Computed values

compound; case; theory; tensile stress at 14.25% strain [GPa]
Σ5 (310)[001] symmetric tilt grain boundary in bcc Mo; pulled along its normal at 0 K with the lateral lattice held, 26-site bicrystal 3.2 Å across at its narrowest with boundaries 13 Å apart, 450 eV cutoff, strain counted from the clean bicrystal's length, tension positive; DFT-r2SCAN; 34.6